We ran r2SCAN with HSE06 band edges on F_S in ordered Ge0.5Si0.5S2 (space group I-4, #82) and found that its number of unpaired electrons per defect of charge +1 is 0.00, its number of unpaired electrons per defect of charge 0 is 1 and its number of unpaired electrons per defect of charge -1 is 0.00.